| Compound | Symmetry | System | Functional | Remark | Ionization energy [eV] | experiment |
|---|---|---|---|---|---|---|
| AlGaO3 (11-20) surface | R-3 | 9.9 Å film | GGA-PBE | - | 7.05 | - |
| AlN (10-10) surface | - | 16.1 Å film | DFT-LDA | - | 5.89 | AlN (P63mc): ionisation energy 9.5 eV (air-exposed epitaxial film, unchanged after sputter and anneal, synchrotron ARUPS) |
| CuAlTe2 | I-42d | (110) surface, 10.8 Å film | HSE | - | 5.67 | - |
| InGaP2 | P3m1 | (11-20) surface, 6.0 Å film | HSE06@PBE | - | 5.94 | - |
| W2S3Se | Pm | sheet, 2 layers | DFT-LDA | doubtful | 5.45 | - |
| BaBrCl (100) surface | P4/nmm | 9.9 Å film | PBE0@PBE | - | 8.02 | - |
| MoS3TeW | - | ultrathin sheet | HSEsol | doubtful | 5.39 | - |
| GaN | - | (10-10) film, about 11 Å thick, with In for the outermost Ga | r2SCAN+D3(BJ) | - | 4.90 | - |
| SnSSe | P63mc | sheet, 1 layer | optB86b-vdW | doubtful | 6.43 | - |
| CCsNS (100) surface | Pnma | 7.9 Å film | HSE06@PBE | - | 6.17 | - |
| Al2AsIn2N3 (010) surface | Cm | 5.3 Å film | GGA-PBEsol | - | 5.09 | - |
| AgBiCl2O | Cmcm | ultrathin sheet, 1 layer | r2SCAN+rVV10 | - | 4.98 | - |
| Hf2S10Zr3 | - | ultrathin sheet | DFT-LDA | - | 6.60 | - |
| hexagonal GeO2 (0001) surface | - | 5.7 Å film | PBE0@PBE | - | 9.86 | - |
| Sb2Te3 | R-3m | ultrathin sheet, 2 layers | DFT-LDA | - | 4.95 | - |
| In2SeTe | Cm | ultrathin sheet, 1 layer | optB88-vdW | doubtful | 5.70 | - |
| GeMgO3 (001) surface | C2/m | 22.9 Å film | r²SCAN | - | 6.58 | - |
| STeW | P-3m1 | ultrathin sheet, 5 layers | HSE06@PBE | doubtful | 5.16 | - |
| GaAlN2 | P3m1 | (11-20) surface, 4.8 Å film | DFT-LDA | - | 5.67 | - |
| HfZrO4 | P21 | (100) surface, 15.3 Å film | HSE06@PBE | - | 8.42 | - |
| MgZnSe2 | P63mc | (10-10) surface, 3.6 Å film | HSE | - | 6.60 | - |
| MgN2Zr (11-20) surface | R-3m | 8.0 Å film | r2SCAN+rVV10 | - | 3.93 | - |
| PbSnTe2 (110) surface | P4/mmm | 6.4 Å film | DFT-LDA | - | 4.51 | - |
| InGaSe2 | P-3m1 | sheet, 1 layer | PBEsol+D3(BJ) | doubtful | 5.84 | - |